Calculated properties

crystal; symmetry; system; functional; remark; highest optical phonon frequency at Γ [1/cm]
S2SeZn3; P3m1; -; PBEsol; without LO-TO splitting; 332
BBrMg2N2; C2/c; at 4 GPa; PBEsol; without LO-TO splitting; 1773